Calculated properties

With r2SCAN ΔSCF on r2SCAN+rVV10 geometries, we obtain for a surface Zr atom (bonded to 6 O, and to N of the adsorbate; 1.5 Å below the adsorbate-free surface's top heavy atom) beside intact adsorbed SiH(NMe2)3 on OH-terminated m-ZrO₂(-111) (4.5 bridging OH nm⁻²) (coverage 0.75 per nm²) (remark: its lab check passed, but had no case like this; a bond of the surface opens; less sure for a transition metal in a compound) a Zr 3d5/2 core-level shift with respect to the substrate line of -0.18 eV, an initial-state part of BE(Zr 3d5/2) − BE(substrate Zr 3d5/2) of -0.21 eV and a Zr 3d5/2 XPS shift due to final-state effects, measured from the substrate's own peak of 0.03 eV.